Relaxed structures from a DFT study of cyclo[CCHCHCHCHCH] adsorbed on Ru/Si-terminated CsCl-type RuSi(110) precovered with 12.3 Si per nm²

They can include metastable forms and reference structures, such as a clean host or a free molecule. Learned potentials proposed many of the starting structures, and made any amorphous part.

A slab (C6H5Ru32Si44), relaxed in rev-vdW-DF2 with the first 32 atoms held:
87
Lattice="10.1525 0 0 -3.3842 9.5719 0 0 0 27.5" pbc="T T F"
Ru 0.846 1.196 6
Si 3.384 1.196 6
Ru 5.922 1.196 6
Si 8.46 1.196 6
Si 0 3.59 6
Ru 2.538 3.59 6
Si 5.076 3.59 6
Ru 7.614 3.59 6
Ru -0.846 5.982 6
Si 1.692 5.982 6
Ru 4.23 5.982 6
Si 6.768 5.982 6
Si -1.692 8.375 6
Ru 0.846 8.375 6
Si 3.384 8.375 6
Ru 5.922 8.375 6
Si 0 0 8.072
Ru 2.538 0 8.072
Si 5.076 0 8.072
Ru 7.614 0 8.072
Ru -0.846 2.393 8.072
Si 1.692 2.393 8.072
Ru 4.23 2.393 8.072
Si 6.768 2.393 8.072
Si -1.692 4.786 8.072
Ru 0.846 4.786 8.072
Si 3.384 4.786 8.072
Ru 5.922 4.786 8.072
Ru -2.538 7.179 8.072
Si 0 7.179 8.072
Ru 2.538 7.179 8.072
Si 5.076 7.179 8.072
Ru 0.834 1.204 10.132
Si 3.416 1.233 10.144
Si 8.421 1.163 10.125
Ru 2.542 3.58 10.133
Ru 7.593 3.612 10.137
Si 3.352 8.323 10.149
Ru 0.865 8.362 10.147
Ru 5.927 8.38 10.118
Ru 5.929 1.203 10.161
Si -0.038 3.548 10.153
Si 5.098 3.619 10.165
Si 1.661 5.943 10.159
Ru -0.863 5.995 10.172
Ru 4.25 5.968 10.153
Si 6.796 6.015 10.162
Si -1.654 8.414 10.152
Si 3.325 4.739 12.143
Si 5.155 7.227 12.14
Si 5.083 0.017 12.184
Si 10.135 0.035 12.167
Ru 2.632 0.127 12.183
Ru 9.121 2.216 12.182
Si 1.705 2.369 12.187
Ru 4.326 2.527 12.245
Si 6.723 2.511 12.241
Ru 0.743 4.62 12.207
Si 8.482 4.635 12.228
Ru 2.487 7.013 12.236
Si 0.015 7.162 12.209
Ru 4.15 9.379 12.24
Ru 6.07 5 12.284
Ru -2.47 7.397 12.279
Si 4.536 5.738 14.137
Si 7.768 5.994 14.23
Si -2.14 8.946 14.25
Si 7.569 1.171 14.275
Si 3.733 7.996 14.34
Si -0.186 1.401 14.415
Si 5.089 1.736 14.53
Si 1.158 3.406 14.476
Si 3.601 3.555 14.509
Si -0.036 5.431 14.469
Si 1.402 7.349 14.481
Si 0.209 9.398 14.46
C 6.952 5.774 15.924
H 7.526 3.679 15.95
H 6.258 7.803 16.251
C 7.026 4.487 16.495
C 6.318 6.791 16.66
C 6.466 4.222 17.741
C 5.759 6.525 17.911
H 6.527 3.214 18.158
C 5.826 5.241 18.451
H 5.265 7.328 18.462
H 5.383 5.034 19.427

A slab (C6H5Ru32Si44), relaxed in rev-vdW-DF2 with the first 32 atoms held:
87
Lattice="10.1525 0 0 -3.3842 9.5719 0 0 0 27.5" pbc="T T F"
Ru 0.846 1.196 6
Si 3.384 1.196 6
Ru 5.922 1.196 6
Si 8.46 1.196 6
Si 0 3.59 6
Ru 2.538 3.59 6
Si 5.076 3.59 6
Ru 7.614 3.59 6
Ru -0.846 5.982 6
Si 1.692 5.982 6
Ru 4.23 5.982 6
Si 6.768 5.982 6
Si -1.692 8.375 6
Ru 0.846 8.375 6
Si 3.384 8.375 6
Ru 5.922 8.375 6
Si 0 0 8.072
Ru 2.538 0 8.072
Si 5.076 0 8.072
Ru 7.614 0 8.072
Ru -0.846 2.393 8.072
Si 1.692 2.393 8.072
Ru 4.23 2.393 8.072
Si 6.768 2.393 8.072
Si -1.692 4.786 8.072
Ru 0.846 4.786 8.072
Si 3.384 4.786 8.072
Ru 5.922 4.786 8.072
Ru -2.538 7.179 8.072
Si 0 7.179 8.072
Ru 2.538 7.179 8.072
Si 5.076 7.179 8.072
Ru 7.629 3.585 10.13
Ru -0.836 5.983 10.147
Ru 4.211 5.974 10.118
Si 6.806 6.008 10.142
Si 3.361 8.343 10.143
Ru 0.858 8.384 10.144
Ru 5.921 8.382 10.114
Ru 0.837 1.192 10.162
Si 3.413 1.227 10.171
Ru 5.937 1.2 10.174
Si 8.438 1.175 10.152
Si -0.039 3.563 10.191
Ru 2.508 3.575 10.151
Si 5.093 3.622 10.161
Si 1.674 5.948 10.152
Si -1.659 8.411 10.167
Ru 5.97 4.905 12.146
Si 5.151 7.19 12.112
Ru 2.617 0.078 12.243
Si 1.683 2.379 12.2
Ru 4.301 2.51 12.233
Si 6.741 2.552 12.227
Si 3.325 4.763 12.163
Ru 2.497 7.076 12.2
Si 0.02 7.166 12.172
Ru -2.489 7.264 12.2
Si 1.709 9.565 12.225
Si 6.762 9.554 12.192
Ru 9.162 2.218 12.254
Ru 0.73 4.689 12.267
Si 8.413 4.79 12.262
Ru 4.186 9.391 12.258
Si 4.769 5.684 14.143
Si 7.654 1.255 14.235
Si 3.916 7.948 14.3
Si -1.947 9.148 14.381
Si 3.795 0.004 14.525
Si -0.128 1.507 14.508
Si 5.23 1.895 14.495
Si 1.183 3.54 14.513
Si 3.625 3.613 14.5
Si 0.156 5.679 14.535
Si -2 6.759 14.547
Si 1.609 7.539 14.495
H 7.803 4.06 15.713
C 7.088 6.094 15.961
C 7.181 4.732 16.313
H 6.206 7.995 16.522
C 6.288 6.931 16.763
C 6.49 4.224 17.411
H 6.572 3.163 17.658
C 5.592 6.423 17.86
C 5.69 5.068 18.184
H 4.972 7.088 18.463
H 5.145 4.67 19.041

A slab (C6H5Ru32Si44), relaxed in rev-vdW-DF2 with the first 32 atoms held:
87
Lattice="10.1525 0 0 -3.3842 9.5719 0 0 0 27.5" pbc="T T F"
Ru 0.846 1.196 6
Si 3.384 1.196 6
Ru 5.922 1.196 6
Si 8.46 1.196 6
Si 0 3.59 6
Ru 2.538 3.59 6
Si 5.076 3.59 6
Ru 7.614 3.59 6
Ru -0.846 5.982 6
Si 1.692 5.982 6
Ru 4.23 5.982 6
Si 6.768 5.982 6
Si -1.692 8.375 6
Ru 0.846 8.375 6
Si 3.384 8.375 6
Ru 5.922 8.375 6
Si 0 0 8.072
Ru 2.538 0 8.072
Si 5.076 0 8.072
Ru 7.614 0 8.072
Ru -0.846 2.393 8.072
Si 1.692 2.393 8.072
Ru 4.23 2.393 8.072
Si 6.768 2.393 8.072
Si -1.692 4.786 8.072
Ru 0.846 4.786 8.072
Si 3.384 4.786 8.072
Ru 5.922 4.786 8.072
Ru -2.538 7.179 8.072
Si 0 7.179 8.072
Ru 2.538 7.179 8.072
Si 5.076 7.179 8.072
Ru 2.511 3.589 10.145
Si 5.102 3.627 10.14
Ru 7.654 3.552 10.127
Si 1.668 5.947 10.146
Ru -0.838 5.973 10.143
Ru 4.212 5.975 10.108
Si 6.819 6.019 10.12
Si 3.351 8.345 10.149
Ru 5.914 8.371 10.121
Ru 0.826 1.202 10.18
Si 3.413 1.235 10.172
Ru 5.945 1.179 10.167
Si 8.44 1.167 10.175
Si -0.023 3.569 10.186
Si -1.66 8.426 10.173
Ru 0.826 8.396 10.151
Ru 6.051 4.917 12.096
Si 5.087 7.128 12.14
Si 5.07 0.014 12.225
Si 1.731 2.438 12.179
Ru 4.326 2.545 12.19
Si 6.749 2.578 12.212
Si 3.366 4.817 12.194
Ru 2.459 7.078 12.179
Si -0.003 7.164 12.17
Ru -2.47 7.285 12.204
Si 6.709 9.503 12.16
Ru 2.595 0.136 12.282
Ru 9.162 2.184 12.33
Ru 0.737 4.691 12.272
Si 8.453 4.76 12.266
Ru 4.176 9.367 12.29
Si 7.547 1.246 14.205
Si 0.494 1.555 14.227
Si 3.93 7.79 14.232
Si 5.533 5.861 14.342
Si 5.202 1.869 14.439
Si -1.903 8.955 14.432
Si 1.548 3.719 14.53
Si 4.024 3.91 14.461
Si 1.585 7.449 14.472
Si 0.419 9.515 14.542
Si 0.066 5.574 14.562
Si -2.276 6.574 14.561
C 8.298 1.422 15.939
H 7.851 3.549 15.934
H 5.481 8.93 16.296
C 8.264 2.712 16.508
C 8.832 0.371 16.706
C 8.76 2.944 17.787
C 9.328 0.605 17.99
H 8.732 3.953 18.203
C 9.297 1.89 18.532
H 6.36 9.348 18.566
H -0.463 2.072 19.533

A slab (C6H5Ru32Si44), relaxed in rev-vdW-DF2 with the first 32 atoms held:
87
Lattice="10.1525 0 0 -3.3842 9.5719 0 0 0 27.5" pbc="T T F"
Ru 0.846 1.196 6
Si 3.384 1.196 6
Ru 5.922 1.196 6
Si 8.46 1.196 6
Si 0 3.59 6
Ru 2.538 3.59 6
Si 5.076 3.59 6
Ru 7.614 3.59 6
Ru -0.846 5.982 6
Si 1.692 5.982 6
Ru 4.23 5.982 6
Si 6.768 5.982 6
Si -1.692 8.375 6
Ru 0.846 8.375 6
Si 3.384 8.375 6
Ru 5.922 8.375 6
Si 0 0 8.072
Ru 2.538 0 8.072
Si 5.076 0 8.072
Ru 7.614 0 8.072
Ru -0.846 2.393 8.072
Si 1.692 2.393 8.072
Ru 4.23 2.393 8.072
Si 6.768 2.393 8.072
Si -1.692 4.786 8.072
Ru 0.846 4.786 8.072
Si 3.384 4.786 8.072
Ru 5.922 4.786 8.072
Ru -2.538 7.179 8.072
Si 0 7.179 8.072
Ru 2.538 7.179 8.072
Si 5.076 7.179 8.072
Ru 7.629 3.586 10.13
Ru -0.836 5.983 10.147
Ru 4.212 5.973 10.118
Si 6.806 6.008 10.142
Si 3.361 8.343 10.143
Ru 0.859 8.383 10.144
Ru 5.92 8.382 10.114
Ru 0.837 1.192 10.161
Si 3.413 1.227 10.17
Ru 5.937 1.2 10.174
Si 8.438 1.175 10.152
Si -0.039 3.563 10.191
Ru 2.507 3.575 10.15
Si 5.093 3.622 10.161
Si 1.674 5.948 10.152
Si -1.659 8.411 10.167
Ru 5.97 4.905 12.147
Si 5.151 7.19 12.113
Ru 2.618 0.077 12.242
Si 1.683 2.378 12.199
Ru 4.301 2.51 12.232
Si 6.74 2.552 12.227
Si 3.325 4.762 12.162
Ru 2.498 7.074 12.202
Si 0.02 7.166 12.172
Ru -2.489 7.264 12.202
Si 1.709 9.565 12.225
Si 6.762 9.554 12.192
Ru 9.162 2.218 12.254
Ru 0.729 4.688 12.268
Si 8.413 4.79 12.263
Ru 4.186 9.39 12.259
Si 4.764 5.683 14.142
Si 7.655 1.257 14.234
Si 3.916 7.948 14.303
Si -1.947 9.146 14.376
Si 3.795 0.002 14.524
Si -0.127 1.506 14.507
Si 5.229 1.893 14.493
Si 1.182 3.539 14.513
Si 3.623 3.61 14.498
Si 0.153 5.676 14.537
Si -2.001 6.759 14.549
Si 1.608 7.535 14.495
H 7.713 4.059 15.705
C 7.081 6.118 15.969
C 7.123 4.752 16.314
H 6.278 8.05 16.546
C 6.319 6.982 16.781
C 6.42 4.265 17.414
H 6.461 3.201 17.656
C 5.612 6.495 17.88
C 5.659 5.136 18.197
H 5.019 7.181 18.489
H 5.104 4.756 19.056

A slab (C6H5Ru32Si44), relaxed in rev-vdW-DF2 with the first 32 atoms held:
87
Lattice="10.1525 0 0 -3.3842 9.5719 0 0 0 27.5" pbc="T T F"
Ru 0.846 1.196 6
Si 3.384 1.196 6
Ru 5.922 1.196 6
Si 8.46 1.196 6
Si 0 3.59 6
Ru 2.538 3.59 6
Si 5.076 3.59 6
Ru 7.614 3.59 6
Ru -0.846 5.982 6
Si 1.692 5.982 6
Ru 4.23 5.982 6
Si 6.768 5.982 6
Si -1.692 8.375 6
Ru 0.846 8.375 6
Si 3.384 8.375 6
Ru 5.922 8.375 6
Si 0 0 8.072
Ru 2.538 0 8.072
Si 5.076 0 8.072
Ru 7.614 0 8.072
Ru -0.846 2.393 8.072
Si 1.692 2.393 8.072
Ru 4.23 2.393 8.072
Si 6.768 2.393 8.072
Si -1.692 4.786 8.072
Ru 0.846 4.786 8.072
Si 3.384 4.786 8.072
Ru 5.922 4.786 8.072
Ru -2.538 7.179 8.072
Si 0 7.179 8.072
Ru 2.538 7.179 8.072
Si 5.076 7.179 8.072
Ru 7.637 3.568 10.123
Ru -0.829 5.973 10.134
Ru 4.215 5.972 10.114
Si 6.804 6.002 10.123
Si 3.363 8.348 10.14
Ru 0.841 8.395 10.139
Ru 5.911 8.383 10.109
Ru 0.845 1.192 10.17
Si 3.406 1.232 10.195
Ru 5.935 1.197 10.169
Si 8.443 1.17 10.16
Si -0.03 3.568 10.195
Ru 2.509 3.585 10.168
Si 5.089 3.615 10.162
Si 1.674 5.95 10.159
Si -1.66 8.419 10.159
Ru 6.012 4.895 12.129
Si 5.122 7.154 12.132
Ru -2.5 7.257 12.143
Si 5.092 0 12.211
Si 1.681 2.393 12.218
Ru 4.314 2.524 12.235
Si 6.756 2.534 12.235
Si 3.352 4.809 12.194
Si 8.425 4.77 12.24
Ru 2.485 7.112 12.18
Si 0.004 7.168 12.169
Si 6.763 9.542 12.208
Ru 2.611 0.07 12.281
Ru 9.193 2.225 12.262
Ru 0.727 4.716 12.284
Ru 4.196 9.403 12.26
Si 7.683 1.236 14.249
Si 5.288 5.763 14.321
Si 3.978 7.867 14.262
Si 3.851 0.052 14.549
Si -0.085 1.628 14.524
Si 5.27 1.954 14.491
Si 1.322 3.644 14.544
Si 3.819 3.822 14.488
Si -2.022 6.874 14.466
Si 1.649 7.562 14.477
Si -1.884 9.284 14.499
Si 0.157 5.726 14.561
H 7.537 3.983 15.296
C 6.74 5.978 15.702
C 7.287 4.699 16.087
H 6.004 7.856 16.547
C 6.428 6.876 16.786
C 7.5 4.36 17.409
H 7.915 3.38 17.653
C 6.649 6.525 18.108
C 7.184 5.271 18.43
H 6.404 7.232 18.903
H 7.354 5.002 19.473
